With LAK ΔSCF on r2SCAN geometries, we obtain for an In atom (neighbours O at 2.08, 2.12, 2.16, 2.19 and 2.23 Å; nearest metal In at 3.23 Å; 3.54 Å from the defect) at an O vacancy (charge +2; the missing O was bonded to 3 In and 1 Ga; nearest metals In at 2.0 Å, In at 2.1 Å, Ga at 2.3 Å, In at 2.5 Å and Ga at 3.3 Å) in a-InGaO (In:Ga = 1:1) (remark: not checked against measurements; a learned potential made the glass; without the cell's charged background, about 0.2 eV higher per unit of positive charge) a XPS chemical shift ΔE$_b$ of the In 3d level relative to its mean in the defect-free film of 0.56 eV.
Calculations on an In atom (neighbours O at 1.99, 2.05, 2.06 and 2.07 Å; nearest metal Zn at 3.15 Å; 2.17 Å from the defect) at an O vacancy (charge +2; the missing O was bonded to 4 In; nearest metals In at 2.0 Å, In at 2.2 Å, In at 2.3 Å, In at 2.3 Å and Ga at 3.4 Å) in amorphous indium gallium zinc oxide with an atomic ratio of In:Ga:Zn = 10:1:1 with r2SCAN ΔSCF (remark: not checked against measurements; a learned potential made the glass; without the cell's charged background, about 0.2 eV higher per unit of positive charge) yield a XPS chemical shift ΔE$_b$ of the In 3d level relative to its mean in the defect-free film of 0.09 eV.